BiAuS2 (Pm) was studied in r2SCAN shifted to the HSE06 gap + SOC, where its 589 nm refractive index for polarization 24° off the c-axis equals 3.55, its 589 nm refractive index along an indicatrix axis inclined at 35° to a equals 4.06 and its refractive index at 589 nm for light polarized along b equals 4.19.
Ba<sub>8</sub>PdO<sub>2</sub> (C2/m) was studied in r2SCAN+rVV10, where its 5d-projected local density of states at the Fermi level per eV per barium atom equals 0.62, its 4d-projected local density of states at the Fermi level per eV per palladium atom equals 0.050 and its 2p-projected local density of states at the Fermi level per eV per oxygen atom equals 0.064.
NaZnAsO<sub>4</sub>·2H<sub>2</sub>O (P-1) was studied in r²SCAN, where its E<sub>f</sub> equals -1.4 eV per atom.
Within r2SCAN+rVV10 shifted to the HSE06 gap, K<sub>2</sub>CuAuCl<sub>6</sub> (I4/mmm) is found to have a threshold energy for direct absorption of 10 per micrometer of 0.65 eV and a maximum theoretical PV efficiency for a 0.5-micrometer-thick absorber (direct absorption only) of 14.0 %.
Within r2SCAN+rVV10, C<sub>8</sub>H<sub>4</sub>O<sub>4</sub>Sn (C2) is found to have a hydrostatic pressure coefficient of the energy gap of -93.4 meV/GPa, a theoretical bandgap volume deformation potential α<sub>V</sub> of 1.45 eV, a theoretical rate of change of the minimum vertical gap with the natural logarithm of volume of 1.50 eV and an incompressibility K of 15.5 GPa.
Within r²SCAN, PbOsF<sub>6</sub> (P-1) is found to have an Os-projected spin moment magnitude from a calculation with spin-orbit coupling of 0.94 μB.
Within r2SCAN + SOC, thallium(I) borohydride (TlBH<sub>4</sub>) (F-43m) is found to have a spin-splitting energy ΔE (VB) of 0.00 meV, a coefficient α of the SOC-induced valence-band spin splitting of 0.06 eV Å, a CB spin splitting of 350 meV and a k-linear conduction-band spin-splitting coefficient of 1.4 eV Å.
Sn<sub>3</sub>AsTe<sub>2</sub> (I4/mmm) was studied in r2SCAN+rVV10, where its DOS at E<sub>F</sub> with SOC equals 0.49 per eV per atom.
CeYBiO<sub>2</sub> (I4mm) was studied in r²SCAN, where its magnetisation μ<sub>0M</sub> equals 0.085 T and its spin polarization at E<sub>F</sub> equals 69 %.
LaRhAuAl<sub>2</sub> (P4/nmm) was studied in r²SCAN, where its average Bader charge of La equals 1.61 e, its average Bader charge of Rh equals -1.95 e, its average Bader charge of Au equals -2.90 e and its average Bader charge of Al equals 1.62 e.
Within r²SCAN, Ba<sub>4</sub>Mg<sub>3</sub>Ag (P4/mmm) is found to have a L* (CIELAB colour) of 75, a CIE 1976 a* coordinate of -6, a CIELAB b* (+ yellow, − blue) of -4 and a CIE 1976 a,b chroma of 7.
Within r2SCAN+rVV10, YH<sub>2</sub>Br (P-3m1) is found to have an average Bader volume of Y of 13.7 Å3, an average Bader volume of H of 8.0 Å3 and an average Bader volume of Br of 32.8 Å3.
CsKTeF6 (P3) was studied in r2SCAN shifted to the HSE06 gap, where its threshold energy for direct absorption of 1 per micrometer equals 6.32 eV, its theoretical absorption onset relative to the band gap equals 0.12 eV, its threshold energy for direct absorption of 10 per micrometer equals 6.36 eV, its direct contribution to the absorption coefficient at 589 nm equals 0.00 per μm and its maximum theoretical PV efficiency for a 0.5-micrometer-thick absorber (direct absorption only) equals 0.0 %.
Within r2SCAN+rVV10, Sr<sub>3</sub>Ga<sub>2</sub>As<sub>4</sub> (C2/c) is found to have a VBM-referenced center of mass of the occupied As 4p partial DOS of -2.16 eV.
Within r2SCAN+rVV10, TlYGeCl<sub>6</sub> (P312) is found to have a Pugh ratio (K/G) of 3.97, a v<sub>l</sub> of 2.73 km s⁻¹, a shear sound velocity of 1.19 km s⁻¹, an average sound velocity of 1.34 km s⁻¹, a T<sub>Debye</sub> of 128 K and a lower limit of lattice thermal conductivity of 0.29 W m⁻¹ K⁻¹.
Within r²SCAN, MnAl<sub>4</sub> (Cm) is found to have a bulk modulus of 92 GPa.
NiVF6 (P-1) was studied in HSE06, where its theoretical direct band gap equals 3.32 eV.
HfZrTiNi<sub>2</sub>Pd<sub>2</sub>As<sub>4</sub> (Pm) was studied in r²SCAN, where its nearest-neighbour Ni–As distance equals 2.34 Å, its nearest-neighbour Pd–As distance equals 2.47 Å, its nearest-neighbour Zr–As distance equals 2.60 Å, its nearest-neighbour Ti–As distance equals 2.64 Å and its nearest-neighbour Hf–As distance equals 2.72 Å.
Within r²SCAN, Mn14CoRu (Cmmm) is found to have a V/N of 14 Å^3/atom.
Ca<sub>2</sub>YIrO<sub>6</sub> (P2<sub>1</sub>/c) was studied in r²SCAN, where its iridium site moment equals 0.86 μB.
Within r²SCAN, xifengite (Fe<sub>5</sub>Si<sub>3</sub>) is found to have a L* (CIELAB colour) of 76, a CIE 1976 a* coordinate of 0.00, a CIELAB b* (+ yellow, − blue) of 4 and a CIE 1976 a,b chroma of 4.
Ce2HfVN5 (Cmc21) was studied in r²SCAN, where its nearest-neighbour V–N distance equals 1.80 Å, its nearest-neighbour Hf–N distance equals 2.14 Å and its nearest-neighbour Ce–N distance equals 2.34 Å.
Within r2SCAN+rVV10, BaPt<sub>2</sub>Bi<sub>2</sub> (I4/mmm) is found to have a DOS at E<sub>F</sub> with SOC of 0.56 per eV per atom.
La<sub>4</sub>GeAs<sub>2</sub>S (P2/m) was studied in r2SCAN+rVV10, where its electric field gradient V<sub>zz</sub> at Ge equals -1.57 ×10²¹ V/m², its η of the EFG at Ge equals 0.96, its size of the Ge NMR quadrupolar coupling C<sub>Q</sub> equals 7.46 MHz, its maximum germanium nuclear quadrupole resonance (NQR) frequency equals 1.14 MHz, its electric field gradient V<sub>zz</sub> at S equals -0.94 ×10²¹ V/m² and its η of the EFG at S equals 0.59.